Computed values

DFT-r2SCAN run on Ni2Si (Pnma), freestanding 0.92-nm-thick (010)-oriented thin film, 5 atomic layers finished: electronic density of states at the Fermi energy, N(EF) = 0.555 states/(eV atom)
transition-state theory on rev-vdW-DF2//r²SCAN+rVV10 run on hydroxylated (0001) surface of α-Al2O3 with a bridging OH density of 15.3 nm⁻², reaction O-AlMeCl* + O3 → O-AlCl(CH2-OOOH)* (oxidant's insertion; following O-H* + AlMe2Cl → O-AlMeCl* + CH4; the grafted Al is bonded to one O and two OH of the surface), 1.37 nm² cell (remark: not checked against measurements; a barrierless path may exist; one determinant describes ozone poorly) finished: log10 of the gas-surface reaction rate in s⁻¹ per free site at a reactant gas pressure of 1 Torr and 100 °C = 1.6, log10 of the gas-surface reaction rate in s⁻¹ per free site at a reactant gas pressure of 1 Torr and 200 °C = 1.7, log10 of the gas-surface reaction rate in s⁻¹ per free site at a reactant gas pressure of 1 Torr and 300 °C = 1.7, log10 of the gas-surface reaction rate in s⁻¹ per free site at a reactant gas pressure of 1 Torr and 400 °C = 1.8, log10 of the rate constant in s⁻¹ from the adsorbed state at 100 °C = 6.9, log10 of the rate constant in s⁻¹ from the adsorbed state at 200 °C = 8.1
scalar-relativistic LDA run on free pair of neutral rhenium and thallium atoms, lowest electronic state found, classical scattering by the repulsive part of the potential, by centre-of-mass energy (remark: not checked against measurements) finished: momentum-transport cross section for collisions at 100 eV = 5.86 Å², momentum-transport cross section for collisions at 300 eV = 3.85 Å², momentum-transport cross section for collisions at 1000 eV = 2.29 Å², momentum-transport cross section for collisions at 3000 eV = 1.34 Å²
harmonic transition-state theory on optB88-vdW//rev-vdW-DF2 run on surface step SiH3CH3(ads) → CH3(ads) + SiH3(ads) on Co/Si-terminated CoSi(100) with a preadsorbed Cl coverage of 8.5 nm⁻², 1.17 nm² cell (remark: the same calculation in rev-vdW-DF2 missed its lab check on clean surfaces' barriers; the saddle has no imaginary mode on a rigid slab; the layer rearranges into a higher form than its reference, and a lower one may exist) finished: log10 of the reactive sticking coefficient at 300 °C, neglecting site blocking by the layer = -31.1
r²SCAN on HSE06 geometries run on rutile TiO2 (P42/mnm), Mo on Ti's site, charge 0, spin 1, about C2h symmetry, nucleus: O with 2 Ti at 1.96 to 1.97 Å and 1 Mo at 1.99 Å, 1.99 Å from the atom with the most spin, mean of 2 alike (remark: in a test radical the isotropic part was over 25% off the all-electron value) finished: ¹⁷O Fermi contact term = 1.11 MHz, A_dip(¹⁷O) (A∥ = A_iso + 2A_dip) = -1.55 MHz
rev-vdW-DF2 run on HI adsorbed on Ir(111) precovered with 2.9 PF3 per nm², 1.03 nm² cell finished: Bader charge on the adsorbate (net) = 0.28 e, adsorption-induced work function change = -0.53 eV, largest harmonic frequency of the adsorbed species = 2028 cm⁻¹
DFT-r2SCAN run on Rh_i in amorphous Al3O3N, charge +2, mean over cells' lowest sites (remark: this method missed its lab check; a learned potential made the glass) finished: dNN of Rh = 2.04 Å
DFT-r2SCAN run on TaKO3 (Pm-3m), cubic perovskite structure, in tension along [111], other stresses relaxed (remark: run without spin, though a magnetic state lies lower at the highest stress; on a k-mesh that may miss the band edges) finished: calculated Eg at 0% strain in tension = 2.62 eV